{"compound": "W3S5Se", "system": "isolated sheet, +2.25% uniaxial strain along the shortest lattice vector, other dimensions fixed", "method": "GGA-PBEsol", "strain energy [meV/atom]": 6.195, "uniaxial stress (tension positive) [N/m]": 3.099}
{"compound": "γ-LiAlO2", "system": "-1.6% biaxial strain parallel to (001)", "method": "PET-MAD-S 1.6+D3(BJ) (machine-learned potential)", "strain energy [meV/atom]": 2.521, "half-trace of the in-plane stress tensor (compression negative) [GPa]": -2.440}
{"compound": "beta′-AgZn", "space_group": "Pm-3m", "system": "+0.75% uniaxial strain along [110]", "method": "GGA-PBE", "remark": "doubtful: the k-mesh, or the interpolation on it, may be too coarse", "strain energy [meV/atom]": -1.217, "stress along the uniaxial loading direction (positive for tension) [GPa]": -0.925}
{"compound": "Bi4PO4Cl", "space_group": "C2/m", "system": "-3% biaxial strain in (001), no Poisson relaxation", "method": "MACE-MPA-0 (machine-learned potential)", "strain energy [meV/atom]": 16.46, "half-trace of the in-plane stress tensor (compression negative) [GPa]": -4.712}
{"compound": "Sr2BiTaO6", "space_group": "Amm2", "system": "sheared by +3% between the [001] and [100] axes", "method": "LDA", "strain energy [meV/atom]": 0.476, "shear stress component [GPa]": 0.287}
{"compound": "In2B2P3As", "space_group": "Pmm2", "system": "+0.75% biaxial strain parallel to (100)", "method": "PET-OMat-S (machine-learned potential)", "strain energy [meV/atom]": 0.647, "half-trace of the in-plane stress tensor (compression negative) [GPa]": 0.738}
{"compound": "ordered Ga0.375Al0.625As", "space_group": "P3m1", "system": "-1.2% biaxial strain parallel to (11-20)", "method": "GFN1-xTB (tight binding)", "strain energy [meV/atom]": 2.339, "half-trace of the in-plane stress tensor (compression negative) [GPa]": -1.377}
{"compound": "CuAu-ordered Al0.5Ga0.5As", "space_group": "P-4m2", "system": "+3% biaxial strain parallel to (110)", "method": "GFN1-xTB (tight binding)", "strain energy [meV/atom]": 9.554, "half-trace of the in-plane stress tensor (compression negative) [GPa]": 2.097}
{"compound": "Bi3SbTe6", "system": "isolated sheet, +2% uniaxial strain along the shortest lattice vector, other dimensions fixed", "method": "PET-MAD-S 1.6+D3(BJ) (machine-learned potential)", "strain energy [meV/atom]": 1.899, "uniaxial stress (tension positive) [N/m]": 0.915}
{"compound": "Fe3Co3Si2", "space_group": "R3m", "system": "-1.5% biaxial strain parallel to (0001)", "method": "PET-OMat-S (machine-learned potential)", "strain energy [meV/atom]": 6.721, "half-trace of the in-plane stress tensor (compression negative) [GPa]": -6.593}
{"compound": "Ga2Al3P3As2", "space_group": "Cm", "system": "-4.5% biaxial strain parallel to (100)", "method": "SevenNet-0 (machine-learned potential)", "strain energy [meV/atom]": 36.57, "half-trace of the in-plane stress tensor (compression negative) [GPa]": -6.054}
{"compound": "BaMgC2O6", "space_group": "R-3m", "system": "+2.25% biaxial strain parallel to (10-10)", "method": "PET-OMAD-S (machine-learned potential)", "strain energy [meV/atom]": 5.070, "half-trace of the in-plane stress tensor (compression negative) [GPa]": 2.853}
{"compound": "Cs2RbF3", "space_group": "I4/mmm", "system": "-1.2% biaxial strain parallel to (110)", "method": "MACE-MPA-0 (machine-learned potential)", "strain energy [meV/atom]": 1.195, "half-trace of the in-plane stress tensor (compression negative) [GPa]": -0.619}
{"compound": "TiNbO4", "space_group": "Cmmm", "system": "ε = +3% along [001], all other strain components zero", "method": "PET-OMat-S (machine-learned potential)", "strain energy [meV/atom]": 11.42, "stress along the uniaxial loading direction (positive for tension) [GPa]": 10.08}
{"compound": "AgCu7O4", "space_group": "R-3m", "system": "uniaxial strain ∥ [1-100]: -1.5%", "method": "GGA-PBE", "strain energy [meV/atom]": 0.209, "stress along the uniaxial loading direction (positive for tension) [GPa]": -0.305}
{"compound": "InGaSeTe", "space_group": "P-3m1", "system": "+2% biaxial strain in the (0001) plane", "method": "optB88-vdW", "strain energy [meV/atom]": 5.280, "half-trace of the in-plane stress tensor (compression negative) [GPa]": 1.303}
{"compound": "PdNi3Ge2Si2", "space_group": "Pm", "system": "ε = +3% along [001], all other strain components zero", "method": "MACE-MPA-0 (machine-learned potential)", "strain energy [meV/atom]": 7.175, "stress along the uniaxial loading direction (positive for tension) [GPa]": 5.457}
{"compound": "ordered PbSe0.5Te0.5", "space_group": "P4mm", "system": "uniaxial strain ∥ [001]: -0.5%", "method": "MACE-MPA-0 (machine-learned potential)", "strain energy [meV/atom]": 0.155, "stress along the uniaxial loading direction (positive for tension) [GPa]": -0.297}
{"compound": "CaMg2Bi2", "space_group": "P-3m1", "system": "-4.5% uniaxial strain along [11-20], other dimensions held", "method": "SevenNet-0 (machine-learned potential)", "strain energy [meV/atom]": 8.901, "stress along the uniaxial loading direction (positive for tension) [GPa]": -2.207}
{"compound": "Ge2Si", "space_group": "P3m1", "system": "uniaxial strain ∥ [11-20]: +0.75%", "method": "GFN1-xTB (tight binding)", "strain energy [meV/atom]": 0.398, "stress along the uniaxial loading direction (positive for tension) [GPa]": 0.745}
{"compound": "BiSbSe3", "system": "isolated sheet, strained +4.8% along both in-plane axes", "method": "GGA-PBE", "strain energy [meV/atom]": 32.47, "mean in-plane stress (σxx + σyy)/2 (negative in compression) [N/m]": 3.380}
{"compound": "half-Heusler TiPtSn", "space_group": "F-43m", "system": "+1.5% biaxial strain in the (001) plane", "method": "GGA-PBEsol", "strain energy [meV/atom]": 5.373, "half-trace of the in-plane stress tensor (compression negative) [GPa]": 3.029}
{"compound": "InGaAlSb3", "space_group": "Imm2", "system": "uniaxial strain ∥ [001]: -1%", "method": "PET-MAD-S 1.6 (machine-learned potential)", "strain energy [meV/atom]": 0.427, "stress along the uniaxial loading direction (positive for tension) [GPa]": -0.434}
{"compound": "t-HfO2", "system": "sheared by +1.5% between the [100] and [001] axes", "method": "GGA-PBE", "strain energy [meV/atom]": 0.052, "shear stress component [GPa]": 0.100}